DFT results

Within PBE, TiSi [Cmmm] is found to have a lowest optical phonon frequency at Γ (imaginary shown as negative) of 127.4 1/cm.
trigonal Al5InSb6 (aluminum indium antimonide) [P31m, No. 157] (-1% biaxial strain in the (0001) plane) was studied in LDA, where its lowest optical phonon frequency at Γ (imaginary shown as negative) equals 40.39 1/cm.
Within SevenNet-0 (machine-learned potential), Li4CaCdSi2 [R-3m] is found to have a lowest optical phonon frequency at Γ (imaginary shown as negative) of -53.17 1/cm.
Within PET-OMat-S (machine-learned potential), CuZr [Pm-3m] (-1.5% biaxial strain in the (111) plane) is found to have a lowest optical phonon frequency at Γ (imaginary shown as negative) of 149.7 1/cm.
Within LDA, rhombohedral BiAgSbI [R3m, No. 160] is found to have a lowest optical phonon frequency at Γ (imaginary shown as negative) of 50.34 1/cm.
Within WC, 2H-copper gallium oxide [P6_3/mmc, No. 194] (-1.5% biaxial strain in the (0001) plane, other dimensions held) is found to have a lowest optical phonon frequency at Γ (imaginary shown as negative) of 39.88 1/cm.
trigonal strontium disilicide (SrSi2) [P-3m1, No. 164] was studied in r²SCAN, where its lowest optical phonon frequency at Γ (imaginary shown as negative) equals 152.3 1/cm.
Within PBEsol, w-boron nitride is found to have a lowest optical phonon frequency at Γ (imaginary shown as negative) of 468.6 1/cm.
Within PBE, hexagonal In2MgSbP [P6_3mc, No. 186] is found to have a lowest optical phonon frequency at Γ (imaginary shown as negative) of 25.65 1/cm.
A free-standing 2D crystal of ordered W0.5Mo0.5S2 was studied in PBE+U, where its lowest optical phonon frequency at Γ (imaginary shown as negative) equals 137.3 1/cm.
Within SevenNet-l3i5 (machine-learned potential), tetragonal IrCoNiSi6 (iridium cobalt nickel silicide) [I4mm, No. 107] is found to have a lowest optical phonon frequency at Γ (imaginary shown as negative) of 90.85 1/cm.
hexagonal LaCl3 [P63/m] was studied in PBE, where its lowest optical phonon frequency at Γ (imaginary shown as negative) equals 76.45 1/cm, its average high-frequency dielectric constant equals 3.738, its mean long-wavelength refractive index equals 1.933 and its optical birefringence (extraordinary minus ordinary) equals 0.093. Measurements on it find an electronic permittivity of 3.71 (hexagonal, single crystal, along c, IR reststrahlen reflection fit) and a refractive index of 1.9 (hexagonal).